Formula, Case, Theory, Remark, Result
an isolated pair of neutral H and Sn atoms, "lowest electronic state found, relative to the separate atoms", scalar-relativistic CCSD(T), not checked against measurements, V(r = 1.2 Å) 1.637 eV; V(r = 1.3 Å) -0.227 eV; V(r = 1.4 Å) -1.400 eV
neutral S atom interacting with a second neutral S atom in vacuum, "lowest-energy state found, with respect to the isolated atoms", scalar-relativistic PBE0, not checked against measurements, V(r = 1.6 Å) -2.440 eV; V(r = 1.8 Å) -4.492 eV
"Ne–P pair (neutral atoms, isolated)", "lowest-energy state found, with respect to the isolated atoms", scalar-relativistic MP2, not checked against measurements, V(r = 0.1 Å) 11158.6 eV; V(r = 0.125 Å) 7837.3 eV; V(r = 0.15 Å) 5792.6 eV; V(r = 0.2 Å) 3447.8 eV; V(r = 0.25 Å) 2179.9 eV; V(r = 0.3 Å) 1442.5 eV
"He–Ir pair (neutral atoms, isolated)", "lowest-energy state found, with respect to the isolated atoms", scalar-relativistic r2SCAN, "not checked against measurements; lacks spin-orbit coupling, which matters here", V(r = 2 Å) 0.338 eV; V(r = 2.2 Å) 0.212 eV; V(r = 2.4 Å) 0.126 eV; V(r = 2.6 Å) 0.077 eV; V(r = 2.8 Å) 0.049 eV
"V–Ba pair (neutral atoms, isolated)", "lowest-energy state found, with respect to the isolated atoms", scalar-relativistic r2SCAN, not checked against measurements; r2SCAN's free V atom has a configuration that isn't the lowest in CCSD(T), V(r = 1 Å) 165.9 eV; V(r = 1.1 Å) 107.4 eV; V(r = 1.2 Å) 71.33 eV; V(r = 1.3 Å) 47.25 eV; V(r = 1.4 Å) 31.02 eV; V(r = 1.5 Å) 20.23 eV
an isolated pair of neutral Cl and Rb atoms, "lowest electronic state found, relative to the separate atoms", scalar-relativistic ωB97M-V, not checked against measurements, V(r = 0.2 Å) 11515.0 eV; V(r = 0.25 Å) 7050.7 eV; V(r = 0.3 Å) 4596.2 eV; V(r = 0.35 Å) 3173.2 eV; V(r = 0.4 Å) 2293.6 eV; V(r = 0.45 Å) 1678.1 eV
an isolated pair of neutral Rh and Te atoms, "lowest electronic state found, relative to the separate atoms", scalar-relativistic LDA, not checked against measurements, V(r = 0.8 Å) 641.8 eV; V(r = 0.9 Å) 402.0 eV; V(r = 1 Å) 257.9 eV; V(r = 1.1 Å) 166.3 eV; V(r = 1.2 Å) 105.8 eV; V(r = 1.3 Å) 66.24 eV
"Ru–Ba pair (neutral atoms, isolated)", "lowest-energy state found, with respect to the isolated atoms", scalar-relativistic Hartree-Fock, not checked against measurements, V(r = 1.4 Å) 44.88 eV; V(r = 1.5 Å) 28.63 eV; V(r = 1.6 Å) 18.31 eV; V(r = 1.8 Å) 7.686 eV; V(r = 2 Å) 3.468 eV; V(r = 2.2 Å) 2.002 eV
an isolated pair of neutral Pt and Au atoms, "lowest electronic state found, relative to the separate atoms", scalar-relativistic CCSD(T), "not checked against measurements; lacks spin-orbit coupling, which matters here", V(r = 2 Å) 0.881 eV; V(r = 2.2 Å) -1.560 eV; V(r = 2.4 Å) -2.256 eV
"V–Te pair (neutral atoms, isolated)", "lowest-energy state found, with respect to the isolated atoms", scalar-relativistic ωB97M-V, not checked against measurements, V(r = 0.7 Å) 627.2 eV; V(r = 0.8 Å) 393.1 eV; V(r = 0.9 Å) 258.4 eV; V(r = 1 Å) 172.4 eV; V(r = 1.1 Å) 114.6 eV; V(r = 1.2 Å) 74.78 eV
an isolated pair of neutral Si and Ir atoms, "lowest electronic state found, relative to the separate atoms", scalar-relativistic CCSD(T), "not checked against measurements; lacks spin-orbit coupling, which matters here", V(r = 0.9 Å) 190.8 eV; V(r = 1 Å) 118.4 eV; V(r = 1.1 Å) 72.24 eV; V(r = 1.2 Å) 43.65 eV; V(r = 1.3 Å) 25.65 eV; V(r = 1.4 Å) 14.08 eV
"Y–Au pair (neutral atoms, isolated)", "lowest-energy state found, with respect to the isolated atoms", scalar-relativistic Hartree-Fock, not checked against measurements, V(r = 0.35 Å) 10420.7 eV; V(r = 0.4 Å) 7180.6 eV; V(r = 0.45 Å) 5035.4 eV; V(r = 0.5 Å) 3572.1 eV; V(r = 0.6 Å) 1932.0 eV; V(r = 0.7 Å) 1126.9 eV
an isolated pair of neutral Ar and Re atoms, "lowest electronic state found, relative to the separate atoms", scalar-relativistic Hartree-Fock, "not checked against measurements; lacks spin-orbit coupling, which matters here", V(r = 1.6 Å) 16.05 eV; V(r = 1.8 Å) 8.220 eV; V(r = 2 Å) 4.497 eV; V(r = 2.2 Å) 2.658 eV; V(r = 2.4 Å) 1.671 eV; V(r = 2.6 Å) 1.084 eV
"Lu–Au pair (neutral atoms, isolated)", "lowest-energy state found, with respect to the isolated atoms", scalar-relativistic LDA, not checked against measurements, V(r = 1.6 Å) 15.01 eV; V(r = 1.8 Å) 3.297 eV; V(r = 2 Å) -1.701 eV; V(r = 2.2 Å) -3.745 eV
"Na–V pair (neutral atoms, isolated)", "lowest-energy state found, with respect to the isolated atoms", scalar-relativistic ωB97M-V, not checked against measurements, V(r = 0.45 Å) 765.3 eV; V(r = 0.5 Å) 553.3 eV; V(r = 0.6 Å) 310.2 eV; V(r = 0.7 Å) 190.5 eV; V(r = 0.8 Å) 126.0 eV; V(r = 0.9 Å) 86.14 eV
an isolated pair of neutral Ti and Ru atoms, "lowest electronic state found, relative to the separate atoms", scalar-relativistic r2SCAN, not checked against measurements; r2SCAN's free Ti atom has a configuration that isn't the lowest in CCSD(T), V(r = 0.9 Å) 167.3 eV; V(r = 1 Å) 96.52 eV; V(r = 1.1 Å) 54.93 eV; V(r = 1.2 Å) 29.63 eV; V(r = 1.3 Å) 14.13 eV; V(r = 1.4 Å) 4.855 eV
"Li–Ne pair (neutral atoms, isolated)", "lowest-energy state found, with respect to the isolated atoms", scalar-relativistic PBE0, not checked against measurements, V(r = 0.6 Å) 71.44 eV; V(r = 0.7 Å) 43.85 eV; V(r = 0.8 Å) 26.38 eV; V(r = 0.9 Å) 15.79 eV; V(r = 1 Å) 9.443 eV; V(r = 1.1 Å) 5.663 eV
"K–Tl pair (neutral atoms, isolated)", "lowest-energy state found, with respect to the isolated atoms", scalar-relativistic MP2, "not checked against measurements; lacks spin-orbit coupling, which matters here", V(r = 2.8 Å) 0.021 eV; V(r = 3 Å) -0.251 eV
"Nb–Ba pair (neutral atoms, isolated)", "lowest-energy state found, with respect to the isolated atoms", scalar-relativistic LDA, not checked against measurements, V(r = 1.4 Å) 50.73 eV; V(r = 1.5 Å) 32.59 eV; V(r = 1.6 Å) 20.41 eV; V(r = 1.8 Å) 6.868 eV; V(r = 2 Å) 0.950 eV; V(r = 2.2 Å) -1.152 eV
"Se–Ag pair (neutral atoms, isolated)", "lowest-energy state found, with respect to the isolated atoms", scalar-relativistic r2SCAN, not checked against measurements, V(r = 1.3 Å) 42.60 eV; V(r = 1.4 Å) 26.41 eV; V(r = 1.5 Å) 16.01 eV; V(r = 1.6 Å) 9.247 eV; V(r = 1.8 Å) 1.971 eV; V(r = 2 Å) -1.007 eV
"N–Cs pair (neutral atoms, isolated)", "lowest-energy state found, with respect to the isolated atoms", scalar-relativistic CCSD(T), not checked against measurements, V(r = 1.1 Å) 42.84 eV; V(r = 1.2 Å) 25.77 eV; V(r = 1.3 Å) 15.34 eV; V(r = 1.4 Å) 9.052 eV; V(r = 1.5 Å) 5.298 eV; V(r = 1.6 Å) 3.080 eV
"As–Bi pair (neutral atoms, isolated)", "lowest-energy state found, with respect to the isolated atoms", scalar-relativistic Hartree-Fock, not checked against measurements, V(r = 0.8 Å) 626.4 eV; V(r = 0.9 Å) 386.8 eV; V(r = 1 Å) 242.0 eV
"Mg–Y pair (neutral atoms, isolated)", "lowest-energy state found, with respect to the isolated atoms", scalar-relativistic PBE0, not checked against measurements, V(r = 0.5 Å) 973.3 eV; V(r = 0.6 Å) 550.1 eV; V(r = 0.7 Å) 325.9 eV; V(r = 0.8 Å) 207.1 eV; V(r = 0.9 Å) 139.8 eV; V(r = 1 Å) 97.77 eV
"Cr–Zn pair (neutral atoms, isolated)", "lowest-energy state found, with respect to the isolated atoms", scalar-relativistic PBE0, not checked against measurements, V(r = 1.2 Å) 37.99 eV; V(r = 1.3 Å) 25.65 eV; V(r = 1.4 Å) 17.15 eV; V(r = 1.5 Å) 11.55 eV; V(r = 1.6 Å) 7.779 eV; V(r = 1.8 Å) 3.399 eV
"N–Y pair (neutral atoms, isolated)", "lowest-energy state found, with respect to the isolated atoms", scalar-relativistic PBE0, not checked against measurements, V(r = 0.45 Å) 792.4 eV; V(r = 0.5 Å) 589.3 eV; V(r = 0.6 Å) 343.1 eV; V(r = 0.7 Å) 202.7 eV; V(r = 0.8 Å) 118.0 eV; V(r = 0.9 Å) 67.33 eV
"Ag–Pt pair (neutral atoms, isolated)", "lowest-energy state found, with respect to the isolated atoms", scalar-relativistic r2SCAN, not checked against measurements, V(r = 0.4 Å) 8145.6 eV; V(r = 0.45 Å) 5651.4 eV; V(r = 0.5 Å) 4039.5 eV; V(r = 0.6 Å) 2215.1 eV; V(r = 0.7 Å) 1270.7 eV; V(r = 0.8 Å) 742.2 eV
"H–Te pair (neutral atoms, isolated)", "lowest-energy state found, with respect to the isolated atoms", scalar-relativistic PBE0, not checked against measurements, V(r = 0.25 Å) 687.6 eV; V(r = 0.3 Å) 463.5 eV; V(r = 0.35 Å) 320.5 eV; V(r = 0.4 Å) 227.5 eV; V(r = 0.45 Å) 165.9 eV; V(r = 0.5 Å) 124.0 eV
an isolated pair of neutral Mn and W atoms, "lowest electronic state found, relative to the separate atoms", scalar-relativistic MP2, "not checked against measurements; lacks spin-orbit coupling, which matters here; far from CCSD(T), as second order isn't enough", V(r = 1.2 Å) 32.48 eV; V(r = 1.3 Å) 12.53 eV; V(r = 1.4 Å) 0.366 eV; V(r = 1.6 Å) -7.421 eV; V(r = 1.8 Å) 1.838 eV
"Al–Se pair (neutral atoms, isolated)", "lowest-energy state found, with respect to the isolated atoms", scalar-relativistic ωB97M-V, not checked against measurements, V(r = 1.2 Å) 33.49 eV; V(r = 1.3 Å) 21.54 eV; V(r = 1.4 Å) 13.00 eV; V(r = 1.5 Å) 6.966 eV; V(r = 1.6 Å) 2.815 eV; V(r = 1.8 Å) -1.715 eV
"S–Rh pair (neutral atoms, isolated)", "lowest-energy state found, with respect to the isolated atoms", scalar-relativistic CCSD(T), not checked against measurements, V(r = 1.3 Å) 20.56 eV; V(r = 1.4 Å) 11.06 eV; V(r = 1.5 Å) 4.997 eV; V(r = 1.6 Å) 1.237 eV; V(r = 1.8 Å) -2.548 eV; V(r = 2 Å) -3.555 eV
"Nb–Ru pair (neutral atoms, isolated)", "lowest-energy state found, with respect to the isolated atoms", scalar-relativistic ωB97M-V, not checked against measurements, V(r = 0.7 Å) 877.2 eV; V(r = 0.8 Å) 519.4 eV; V(r = 0.9 Å) 302.7 eV; V(r = 1 Å) 176.9 eV; V(r = 1.1 Å) 103.5 eV; V(r = 1.2 Å) 59.69 eV
"Cr–In pair (neutral atoms, isolated)", "lowest-energy state found, with respect to the isolated atoms", scalar-relativistic MP2, "not checked against measurements; less sure, as one determinant describes the pair poorly", V(r = 1.2 Å) 68.03 eV; V(r = 1.3 Å) 45.67 eV